Computed values

1. amorphous In-Zn oxide (In:Zn = 5:1), In atom (bonded to 4 O and 1 H; to 5 O without the defect; 2.10 Å from the defect) at an O vacancy holding one H (charge +1; as H on metal; the missing O was bonded to 4 In; nearest metals In at 2.1 Å, In at 2.2 Å, In at 2.2 Å, In at 2.4 Å and In at 3.8 Å): HSE06 on r²SCAN geometries (remark: such values missed their lab check, which had only other elements; a learned potential made the glass; includes a lasting rearrangement of the glass) ¹¹⁵In quadrupolar coupling constant C_Q 217 MHz
2. amorphous In2O3, In atom (bonded to 5 O; 3.13 Å from the defect) at an O vacancy holding one H (charge -1; as H on metal; the missing O was bonded to 4 In; nearest metals In at 1.9 Å, In at 2.2 Å, In at 2.4 Å, In at 2.4 Å and In at 3.4 Å): HSE06 on r²SCAN geometries (remark: such values missed their lab check, which had only other elements; a learned potential made the glass; it may ionize in a larger cell; metals trap two of the electrons, and in HSE06 such forms are almost never as stable as charge +1; includes a lasting rearrangement of the glass) ¹¹⁵In quadrupolar coupling constant C_Q 262 MHz
3. amorphous multicomponent oxide with In, Ga and Zn cations in a mole ratio of 10:1:1, In atom (bonded to 5 O; to 6 O without the defect; 2.80 Å from the defect) at an O vacancy holding one H (charge -1; as H on metal; the missing O was bonded to 3 In and 1 Ga; nearest metals In at 1.8 Å, Ga at 1.9 Å, In at 2.4 Å, In at 2.8 Å and In at 3.4 Å): LAK on r²SCAN geometries (remark: such values missed their lab check, which had only other elements; a learned potential made the glass; it may ionize in a larger cell; metals trap two of the electrons, and in HSE06 such forms are almost never as stable as charge +1) ¹¹⁵In quadrupolar coupling constant C_Q 308 MHz
4. amorphous indium-gallium oxide (3:1 In:Ga), In atom (bonded to 6 O at 2.07 to 2.50 Å), defect-free quenched configuration #7: r²SCAN with semicore states (remark: such values missed their lab check, which had only other elements; a learned potential made the glass) ¹¹⁵In quadrupolar coupling constant C_Q 278 MHz
5. amorphous InGaZnO4 of low density (5.53 g/cm³), In atom (bonded to 6 O; to 5 O without the defect; 2.77 Å from the defect) at interstitial H (charge +1; as a hydroxyl; nearest metals In at 2.7 Å, In at 2.8 Å, In at 3.0 Å, Ga at 3.2 Å and Ga at 3.3 Å): r²SCAN (remark: such values missed their lab check, which had only other elements; a learned potential made the glass; includes a lasting rearrangement of the glass) ¹¹⁵In quadrupolar coupling constant C_Q -196 MHz, asymmetry parameter η of the electric field gradient tensor 0.62
6. amorphous indium-gallium oxide (2:1 In:Ga), In atom (with a share of the trapped electrons; neighbours O at 2.18, 2.20, 2.23 and 2.27 Å; nearest metal Ga at 2.64 Å; 2.55 Å from the defect) at interstitial H (charge -1; as a hydroxyl; nearest metals In at 2.6 Å, In at 2.8 Å, In at 2.8 Å, In at 2.8 Å and Ga at 2.8 Å): r²SCAN (remark: such values missed their lab check, which had only other elements; a learned potential made the glass; metals trap two of the electrons, and in HSE06 such forms are almost never as stable as charge +1; includes a lasting rearrangement of the glass) ¹¹⁵In quadrupolar coupling constant C_Q -201 MHz, asymmetry parameter η of the electric field gradient tensor 0.58
7. amorphous In-Ga-Zn oxide (In:Ga:Zn = 1:1:2), In atom (bonded to 5 O; 3.67 Å from the defect) at interstitial H (charge +1; as a hydroxyl; nearest metals Ga at 2.5 Å, In at 2.7 Å, Zn at 2.7 Å, Zn at 2.7 Å and Zn at 2.9 Å): HSE06 on r²SCAN geometries (remark: such values missed their lab check, which had only other elements; a learned potential made the glass) ¹¹⁵In quadrupolar coupling constant C_Q -141 MHz
8. amorphous multicomponent oxide with In, Ga and Zn cations in a mole ratio of 1:4:1, In atom (bonded to 5 O; 2.41 Å from the defect) at interstitial H (charge -1; as a hydroxyl; nearest metals Ga at 2.4 Å, In at 2.4 Å, Ga at 2.5 Å, Zn at 2.6 Å and Ga at 2.7 Å): LAK on r²SCAN geometries (remark: such values missed their lab check, which had only other elements; a learned potential made the glass; metals trap two of the electrons, and in HSE06 such forms are almost never as stable as charge +1) ¹¹⁵In quadrupolar coupling constant C_Q 216 MHz